Calculated properties

r2SCAN run on InScCdO₄ in R3m finished: calculated lowest direct band-gap energy E_dir = 1.749 eV
WC run on LiFeN in P63mc, (11-20) surface, 8.8 Å film (remark: doubtful: it includes the strain energy of another functional's geometry) finished: γ_surf = 1.7 J m-2
PBE run on CrFeB8 in P2/m, (110) surface, 7.4 Å film (remark: doubtful) finished: γ_surf = 1.9 J m-2
LDA run on In₂Hg, thin film exposing the (100) face, thickness: approx. 9 Å finished: work function = 4.3 eV
LDA run on cubic GaSb(110) slab, slab thickness = 17.6 Å finished: IP = 4.6 eV [experiment: ionisation energy = 4.76 eV (single crystal, (110) face, photoelectric threshold)]
PBE+D3(BJ) run on MoWSe6 in P4cc finished: formation enthalpy = -0.1 eV per atom
PBEsol run on MnN₂O₆ in Pa-3, chromium-on-manganese substitution, 1/4 substitution finished: calculated largest gap near E_F = 0.832 eV, calculated HOMO-LUMO gap = 0.000 eV
PBE0 run on Bi₂SbAs in Pm (remark: doubtful: it includes the strain energy of another functional's geometry) finished: mixing enthalpy with respect to R3m BiSb and R3m BiAs = 33.94 meV per atom
rev-vdW-DF2 run on PtSSe in P3m1, nitrogen-on-sulfur substitution (site 4 of 4), 25% N doping finished: lattice constant a = 3.623 angstrom, lattice parameter c = 19.14 angstrom, average distance from the dopant site to its 3 nearest neighbors = 2.252 angstrom, relative change in volume per atom = -6.021 %
vdW-DF-C09 run on WNbS₄ in P-6m2, neutral interstitial lithium, relative to the pure elements, supercell of 24 atoms (remark: doubtful: it includes the strain energy of another functional's geometry) finished: formation enthalpy = -1.9 eV
r2SCAN run on Pt5HgP in P4/mmm finished: DOS near E_F (about ±0.4 eV) = 0.427 states/eV per atom
HSE06 run on Na₃SbO₄ in P2/c finished: calculated band gap = 3.7 eV
PBEsol run on GeSi₂C₂Sn in P3m1 finished: lattice constant a = 3.489 angstrom, lattice parameter c = 8.763 angstrom
PBE run on Ge₃Si₃N₈ in R3, neutral nitrogen vacancy defect (next to 3 Si), relative to the pure elements, supercell of 28 atoms finished: formation enthalpy = 5.1 eV
r2SCAN+SOC run on trigonal Bi₂Pt in P31m, lead-on-bismuth substitution (site 3 of 3), 16.7% Pb doping finished: DOS near E_F (about ±0.4 eV) = 0.402 states/eV per atom
PBE run on Ag4SSe in Amm2, As substituting for S, 1 in 4 finished: lattice constant a = 8.099 angstrom, unit-cell parameter b = 4.533 angstrom, lattice parameter c = 7.866 angstrom, average distance from the dopant site to its 5 nearest neighbors = 2.572 angstrom, relative change in volume per atom = 1.725 %
PBE run on AlGaIn₄P₆ in Pm finished: atomic volume = 24 Å³/atom
PBEsol run on MoSi2-type PdZr₂ finished: lattice constant a = 3.314 angstrom, lattice parameter c = 10.61 angstrom, ρ_calc = 8.234 g/cc, mean NN distance = 2.871 angstrom, shortest interatomic contact = 2.871 angstrom [experiment: a = 3.313, c = 10.916 Å (C11b); PdZr2 (amorphous): density = 7.84 g/cm³ (melt-spun metallic glass, nominal composition)]
PBEsol run on GaIn₄P₃As₂(11-20) slab in R3m, slab thickness = 4.2 Å finished: IP = 5.3 eV
PBEsol run on Cd₂NF in R-3m (remark: doubtful) finished: DOS near E_F (about ±0.4 eV) = 0.130 states/eV per atom
RPBE run on chalcopyrite SnCdP₂ (remark: doubtful: the gap is so narrow that the bands may be inverted) finished: directional harmonic mean hole mass ⟨1/m_h*⟩⁻¹ = 0.066 m_e
AM05 run on RhCo in R-3m, (11-20) surface, 7.9 Å film finished: calculated band gap = 0.0 eV
PBE run on ZrHfSe₂Te₂ in C2/m, two-dimensional (2D) nanosheet, 2-layer finished: DOS near E_F (about ±0.2 eV) = 0.191 states/eV per atom
PBE run on vacancy-ordered double perovskite Rb2PtCl6 in Fm-3m finished: static dielectric constant = 7
r2SCAN run on Ga₄PtRhLi₂(10-10) slab in R-3m, slab thickness = 6.3 Å finished: γ_surf = 1.2 J m-2
PBEsol run on B4 MgO(11-20) slab, slab thickness = 16.5 Å finished: γ_surf = 1.5 J m-2 [experiment: MgO (Fm-3m): mean surface energy = 1 J/m² (298 K, in vacuum)]
r2SCAN run on GaAl2As3 in Imm2, (010) surface, 12.2 Å film finished: electron affinity χ = 4.0 eV
PBEsol run on InAlO3 in C2/m finished: formation enthalpy = -2.4 eV per atom
SevenNet-l3i5+D3(BJ) (machine-learned potential) run on monoclinic HfO₂(010) slab, slab thickness = 5.2 Å finished: γ_surf = 2.6 J m-2
PET-MAD-S 1.6 (machine-learned potential) run on GaInN₂(11-20) slab in R-3m, slab thickness = 4.7 Å finished: γ_surf = 1.9 J m-2
PBEsol run on HfZrO4 in P21/c finished: lattice constant a = 5.816 angstrom, unit-cell parameter b = 4.841 angstrom, lattice parameter c = 5.815 angstrom, ρ_calc = 7.336 g/cc, mean NN distance = 2.088 angstrom, ∠(a, c) of the conventional cell = 112.7 degrees
r2SCAN run on As₃SbSeTe₅ in P1, phosphorus-on-tellurium substitution (site 4 of 5), 1/15 substitution finished: calculated largest gap near E_F = 0.398 eV, calculated HOMO-LUMO gap = 0.000 eV